First-principles data

Formula	Space group	Functional	Remark	ω<sub>max</sub>(Γ) [cm⁻¹]
Ca2PdH4	I4/mmm	MACE-MPA-0 (machine-learned potential)	without LO-TO splitting	1780
MoCuZn	P4mm	DFT (PBEsol)	without LO-TO splitting	251